With r²SCAN+rVV10 with HSE06 band edges, we obtain for P3121 Se(10-10) on a Fm-3m CaF2(110) substrate, lattice match 2 a valence-band offset (Se minus CaF2) of 3.66 eV and a conduction-band offset (Se minus CaF2) of -4.26 eV.

Calculations on Fd-3m MgAl2O4(110) on a P-43m Cu3TaTe4(110) substrate with r²SCAN+rVV10 with HSE06 band edges yield a valence-band offset (MgAl2O4 minus Cu3TaTe4) of -3.37 eV and a conduction-band offset (MgAl2O4 minus Cu3TaTe4) of 2.27 eV.

With r²SCAN+rVV10 with HSE06 band edges, we obtain for R-3m Sr2NI(10-14) on Pm-3m BaSnO3(110) a valence-band offset (Sr2NI minus BaSnO3) of 2.41 eV and a conduction-band offset (Sr2NI minus BaSnO3) of 2.63 eV.

Calculations on R3m Ga3PO7(11-20) on a P42/mnm MgSb2O6(001) substrate with r²SCAN+rVV10 with HSE06 band edges yield a valence-band offset (Ga3PO7 minus MgSb2O6) of -1.11 eV and a conduction-band offset (Ga3PO7 minus MgSb2O6) of 1.08 eV.

With r²SCAN+rVV10 with HSE06 band edges, we obtain for P21/m Bi2In4S9(001) on F-43m ZnSe(110) a valence-band offset (Bi2In4S9 minus ZnSe) of -0.448 eV and a conduction-band offset (Bi2In4S9 minus ZnSe) of -0.485 eV.

With r²SCAN+rVV10 with HSE06 band edges, we obtain for I4/mmm Ca2ZnN2(001) on a P2/c MgWO4(110) substrate a valence-band offset (Ca2ZnN2 minus MgWO4) of 4.15 eV and a conduction-band offset (Ca2ZnN2 minus MgWO4) of 0.938 eV.

Calculations on Pnma CaTiO3(100) on a F-43m InAs(110) substrate with r²SCAN+rVV10 with HSE06 band edges yield a valence-band offset (CaTiO3 minus InAs) of -3.20 eV and a conduction-band offset (CaTiO3 minus InAs) of 0.438 eV.

With r²SCAN+rVV10 with HSE06 band edges, we obtain for Pnma ThSe2(101) on P4mm BaTiO3(210), fit 3 a valence-band offset (ThSe2 minus BaTiO3) of 2.31 eV and a conduction-band offset (ThSe2 minus BaTiO3) of 0.0728 eV.

Calculations on P63mc CdS(10-10) on an I4/mmm Ba2ZnN2(110) substrate, lattice match 3 with r²SCAN+rVV10 with HSE06 band edges yield a valence-band offset (CdS minus Ba2ZnN2) of -1.40 eV and a conduction-band offset (CdS minus Ba2ZnN2) of -0.391 eV.

With r²SCAN+rVV10 with HSE06 band edges, we obtain for P3121 Se(10-10) on a R-3m CuCrO2(11-20) substrate a valence-band offset (Se minus CuCrO2) of 0.0601 eV and a conduction-band offset (Se minus CuCrO2) of -1.63 eV.

With r²SCAN+rVV10 with HSE06 band edges, we obtain for P42/mnm GeO2(100) on R-3m GeSb2Te4(0001) a valence-band offset (GeO2 minus GeSb2Te4) of -3.82 eV and a conduction-band offset (GeO2 minus GeSb2Te4) of -0.300 eV.

Calculations on Fm-3m Na2Se(111) on a R-3m CdCN2(11-20) substrate with r²SCAN+rVV10 with HSE06 band edges yield a valence-band offset (Na2Se minus CdCN2) of 0.153 eV and a conduction-band offset (Na2Se minus CdCN2) of -0.497 eV.